Simulation summary

Crystal, Symmetry, Case, Functional, V/N [Å^3/atom]
Tl6SiGeF14, Cmmm, at 6 GPa, SevenNet-0 (machine-learned potential), 15.3